Calculated properties

At the DFT (r2SCAN) level, an O atom (neighbours Ga at 1.85 Å (which has 4 O), Ga at 1.90 Å (4 O), In at 2.20 Å (4 O); 2.97 Å from the defect) at an O vacancy (charge +1; the missing O was bonded to 1 In and 3 Zn; nearest metals Zn at 1.9 Å, Zn at 2.0 Å, In at 2.2 Å, Zn at 2.4 Å and Ga at 3.4 Å) in InGaZnO4 (amorphous) (remark: a learned potential made the glass; it may ionize in a larger cell; this form is never the stable one in HSE06) shows a s contribution to the local spin moment in the PAW sphere of 0.011 electrons and a l = 1 projected spin population in the atom's PAW augmentation sphere of 0.051 electrons.